Computed values

BaAu3Ni2 (P6/mmm) was studied in r²SCAN, where its formation enthalpy equals -0.26 eV per atom.
Within HSE, D03 Ni3Sn (remark: doubtful: it includes the strain energy of another functional's geometry) is found to have a formation enthalpy of -0.16 eV per atom. Experiment gives Ni3Sn (LT, P63/mmc) a formation enthalpy of -93.8 kJ/mol, or -0.243 eV/atom (298 K).
Li2Se2SbPS2 (Pm) was studied in WC (remark: doubtful: it includes the strain energy of another functional's geometry), where its formation enthalpy equals -0.68 eV per atom.
Within r²SCAN, LiAs3O8 (C2/m) is found to have a formation enthalpy of -1.40 eV per atom.
Within TM, NiPtSi2 (Pmc21) is found to have a formation enthalpy of -0.65 eV per atom.
VPt4Ni3Si4 (Pm) was studied in vdW-DF-C09 (remark: doubtful: it includes the strain energy of another functional's geometry), where its formation enthalpy equals -0.61 eV per atom.
Within MS2, BaSr3Ca4Bi4S2 (Amm2) (remark: doubtful: it includes the strain energy of another functional's geometry) is found to have a formation enthalpy of -1.32 eV per atom.
C20H10N4O2 (P-1) was studied in HSE06+D3(BJ) (remark: doubtful: it includes the strain energy of another functional's geometry), where its formation enthalpy equals -0.03 eV per atom.
Within r2SCAN+rVV10, YNiAl4Sn2 (R-3m) is found to have a formation enthalpy of -0.39 eV per atom.
Ba2Cu2PSbF2 (P4mm) was studied in vdW-DF-cx (remark: doubtful: it includes the strain energy of another functional's geometry), where its formation enthalpy equals -1.84 eV per atom.
Within SOGGA, In6AlAs6Sb (R3m) is found to have a formation enthalpy of -0.12 eV per atom.
Within HSE, Cs2RbFeF6 (I4/m) (remark: doubtful: it includes the strain energy of another functional's geometry) is found to have a formation enthalpy of -2.86 eV per atom.
Within PET-OMat-S (machine-learned potential), In2Al2N3Sb (R3m) is found to have a formation enthalpy of -0.46 eV per atom.
Within mBEEF, InAl4NAs4 (Imm2) (remark: doubtful: it includes the strain energy of another functional's geometry) is found to have a formation enthalpy of -0.60 eV per atom.
Within HSE, ZrTiNi2Si2 (R3m) is found to have a formation enthalpy of -0.86 eV per atom.
Within GGA-PBEsol, CaEu2Al6Ge6 (P-31m) is found to have a formation enthalpy of -0.45 eV per atom.
Sc2HfAs3 (I4/mmm) was studied in LAK (remark: doubtful: it includes the strain energy of another functional's geometry), where its formation enthalpy equals -1.26 eV per atom.
CuAgNi2Al2 (Amm2) was studied in r2SCAN+rVV10, where its formation enthalpy equals -0.26 eV per atom.
Within GGA-PBEsol, La6SnPb2 (Amm2) is found to have a formation enthalpy of -0.54 eV per atom.
W2MoSe2Te4 (P3m1) was studied in PET-OMat-S (machine-learned potential) (remark: doubtful: it includes the strain energy of another functional's geometry), where its formation enthalpy equals -0.25 eV per atom.
Within GGA-PBEsol, MgAgGaSe3 (Cm) is found to have a formation enthalpy of -0.65 eV per atom.
Within r²SCAN, Sc2ZnAl (P4/mmm) is found to have a formation enthalpy of -0.47 eV per atom.
Within r2SCAN+D3(BJ), SmS2 (Pbcm) (remark: doubtful: it includes the strain energy of another functional's geometry) is found to have a formation enthalpy of -1.83 eV per atom.
Within r²SCAN, CuAgAsO3 (Pc) is found to have a formation enthalpy of -0.77 eV per atom.
Within PET-OMat-S (machine-learned potential), Sn4Cd4Te3Se5 (Cmm2) (remark: doubtful: it includes the strain energy of another functional's geometry) is found to have a formation enthalpy of -0.36 eV per atom.
Mn5Co (P-62m) was studied in r2SCAN-L (remark: doubtful: it includes the strain energy of another functional's geometry), where its formation enthalpy equals 0.11 eV per atom.
Within GGA-PBEsol, CaRh3Sn2 (P6/mmm) is found to have a formation enthalpy of -0.54 eV per atom.
Within SevenNet-0+D3(BJ) (machine-learned potential), C2H9N4O4Bi (Cc) is found to have a formation enthalpy of -0.70 eV per atom.
Within PET-OMAD-S (machine-learned potential), LaPdPb2 (Cmcm) is found to have a formation enthalpy of -0.49 eV per atom.
Within GGA-PBEsol, NbIrCuAl (P-43m) is found to have a formation enthalpy of -0.39 eV per atom.
ordered In0.5Ga0.5N (R-3m) was studied in SevenNet-0 (machine-learned potential), where its formation enthalpy equals 0.11 eV per atom.
Hg6TeSe5 (P1) was studied in GGA-PBEsol, where its formation enthalpy equals -0.17 eV per atom.